Compound; Case; Functional; Remark; Result
reaction HCl* → Cl* + H* on Si-terminated MnP-type RhSi(011) (axes b < a < c) precovered with 15.2 F per nm²; A = 1.58 nm²; harmonic transition-state theory on rev-vdW-DF2; "this method missed its lab check on clean surfaces' barriers; the surface itself rearranges; the layer rearranges into a lower form than its reference; an adsorbed state may be short-lived; the layer has a lower arrangement that the search missed; may include a further rebuilding of the surface; the layer is metastable; only an estimate, as no saddle converged; may be too fast, as any rise to the separated fragments isn't counted; a reactant or product has no intact minimum"; base-10 logarithm of the per-site reverse rate constant in s⁻¹ at 300 °C and unit coverages 6.9
C on O's site near the interface of amorphous HfO2 on amorphous InGaZn4O7; 6.2 Å into the amorphous InGaZn4O7 from interface 1; r2SCAN; "one site in one model; one charge is only metastable; includes a wider rearrangement of the stack; an unsure charge correction; the same calculation in HSE06 missed its lab check"; ε(+6/+5) − E_VBM, a-InGaZn4O7 3.82 eV
the second transition state in the aqueous cleavage of the Al-P bond of AlCl2(H2O)-PH2 (a cluster model of AlP) by HCl; "3 further explicit waters, etchant at 1 mol/L, its parts already together, a path on which the metal first binds the new group; at this point: Al-Cl forms"; ωB97M-V/SMD//B3LYP-D4; -; "Al-P WBO (bond to leaving group) 0.53; IAO partial charge of the central Al 1.03 e; IAO charge on the leaving P 0.25 e; Wiberg bond order (WBO) of the forming aluminum–chlorine bond 0.17"
amorphous In-Ga-Zn oxide (In:Ga:Zn = 2:3:1); "12 O atoms (those within 4 Å of the defect) at interstitial H (charge -1; as H on metal; nearest metals Ga at 1.5 Å, Ga at 2.5 Å, Ga at 2.7 Å, In at 2.9 Å and In at 3.2 Å)"; r2SCAN; "not checked against measurements; a learned potential made the glass; usually not the lowest form at this charge; without the cell's charged background, about 0.2 eV higher per unit of positive charge"; average initial-state O 1s BE shift vs. the same atoms in the defect-free cell -0.13 eV
(101) surface of α-cristobalite SiO2 with 4.9 Q³ silanols/nm²; "band of the O-H stretch of weakly hydrogen-bonded OH bonded to Si (the lower in wavenumber of 2 such; one mode per cell) at the reacting site after the step La-O-H* + HfCl4 → La-O-HfCl3* + HCl (earlier: LaCp3 binds at O-H and loses Cp as CpH, then H2O replaces the grafted group's Cp with OH, releasing CpH (twice)), simulation cell of 1.6 nm²"; r²SCAN+rVV10; "not checked against measurements; the product may have lower forms"; IR intensity per cell with the field normal to the surface 97 km/mol
4H-SiC; Si vacancy neighboring F at an interstitial site, quasi-cubic Si site, spin moment 2 μB in charge state -1 and 1 μB in charge state -2; DD-r²SCAN; "the spin is unsure; such values missed their lab check"; spectral width of the emission at T = 0 K (h⁺ capture, initial q = -2) 0.35 eV
Be-substituted BP (F-43m, 1.56% Be occupancy on the B site, 6.7×10²⁰ cm⁻³); periodically repeated neutral dopants, lattice constants fixed at the undoped r2SCAN values, no SOC; r2SCAN; not checked against measurements; "E_V − E_F 0.221 eV; depth of E_F below the CB edge 1.570 eV"
non-crystalline In-Ga oxide of metal composition In:Ga = 3:1; "In atom (neighbours O at 2.10, 2.17, 2.17, 2.23 and 2.23 Å; H at 1.92 Å; nearest metal In at 3.15 Å; 1.92 Å from the defect) at an O vacancy holding one H (charge +1; as H on metal; the missing O was bonded to 3 In and 1 Ga; nearest metals In at 2.1 Å, Ga at 2.2 Å, In at 2.2 Å, In at 2.5 Å and In at 3.4 Å)"; r2SCAN; "not checked against measurements; a learned potential made the glass; without the cell's charged background, about 0.2 eV higher per unit of positive charge; with the core hole its sign may differ"; "ΔE_B(In 1s, initial state) with respect to the pristine-film In average 0.04 eV; initial-state indium 1s core-electron binding energy minus that of the same atom without the defect 0.33 eV"
reaction Si2Cl6* → 2 SiCl3* on Co/Si-terminated CoSi(100) precovered with 6.8 Cl per nm²; A = 1.17 nm²; rev-vdW-DF2; "this method missed its lab check on clean surfaces' barriers; the layer rearranges into a higher form than its reference, and a lower one may exist; only an estimate, as no saddle converged"; "activation energy (E_a) relative to the adsorbed reactant state 3.54 eV; E_TS − E(gas-phase reactant) 3.07 eV"
polar o-phase (Pca21) Hf0.5Zr0.5O2 (111) layer between two grounded Ir (111) contacts; 6 cation planes thick, ordered alloy, fcc Ir strained to fit the film, abrupt single-domain model, polarization counted from cubic fluorite, with 1/2 N added for each outermost cation at its top interface, polarized away from the top interface, at the interface that the polarization points toward; r²SCAN+rVV10; not checked against measurements; "interfacial O–Ir contact density (O in the film, Ir in the electrode) 6.6 per nm²; length of the shortest contact between oxygen in the film and iridium in the electrode 2.03 Å; mean interfacial bond length between film O and electrode Ir 2.08 Å; interfacial Zr–Ir contact density (Zr in the film, Ir in the electrode) 15.5 per nm²; length of the shortest contact between zirconium in the film and iridium in the electrode 2.91 Å; mean interfacial bond length between film Zr and electrode Ir 3.34 Å"
reaction Rh(MeCp)(chd)* → Rh(cyclo[C(CH2)CHCHCHCH])(chd)* + H* on Rh(111) precovered with 1.3 (MeCp) per nm²; 1.57 nm² cell, chd: 1,3-cyclohexadiene; RPBE//rev-vdW-DF2; the reactant is unbound in this method, so this means little; activation energy (E_a) relative to the adsorbed reactant state 0.65 eV
non-crystalline Zn2SiO4; reaction Zn-O + HF → Zn-F + H-O of one molecule with one Zn-O bond, for one 2.04 Å bond chosen for a low-energy transition state, attacked Zn bonded to 5 O, leaving O bonded to 1 Si and 2 Zn at 104° and 125° to that bond; r²SCAN+rVV10; "this method missed its lab check on reaction energies; a learned potential made the glass; other bonds change too; the search is unsure in glasses with a metal; the molecule falls apart with no barrier"; product-state energy with the free molecule plus empty glass as the zero of energy (negative = more stable) -1.06 eV
ferroelectric LiTaO3; Ta-site vanadium; r2SCAN; -; "number of unpaired electrons in the +4 charge state 0.0; number of unpaired electrons in the +3 charge state 1; number of unpaired electrons in the +2 charge state 0.0; number of unpaired electrons in the 0 charge state 0.0; number of unpaired electrons in the -1 charge state 1; number of unpaired electrons in the -2 charge state 2"
NO adsorption on Si0.5Ge0.5(100), each dimer OH-terminated at Si and H-terminated at Ge, in an alternating (zigzag) arrangement along the row; molecularly adsorbed at 0.82 per nm²; rev-vdW-DF2//r²SCAN+rVV10; "not checked against measurements; one random arrangement of the alloy; at best metastable, as a reacted form is lower in r2SCAN+rVV10"; E_slab+ads − E_slab − E_ads,free -0.27 eV
Re adatom on single-layer 1T-SnS2; -; HSE06//r²SCAN+rVV10; "the same calculation in r2SCAN+rVV10 missed its lab check on barriers; the adatom is metastable, as it's lower once it enters or rearranges the surface; it may sink or react before it hops"; adatom migration barrier for hopping in the most favorable direction 1.975 eV
non-crystalline In-Ga oxide of metal composition In:Ga = 2:1; "O atom (bonded to 3 In and 1 Ga; 3.65 Å from the defect) at interstitial H (charge +1; as a hydroxyl; nearest metals In at 2.5 Å, Ga at 2.6 Å, In at 2.6 Å, Ga at 2.8 Å and In at 2.8 Å)"; r2SCAN; "such values missed their lab check; a learned potential made the glass"; "electric quadrupole coupling constant C_Q of the O-17 nucleus -3.17 MHz; η_Q 0.34"